Computed values

crystal	space group	theory	ΔEf [eV/atom]
TiNb3C2N2	#156	GGA-PBEsol	-1.06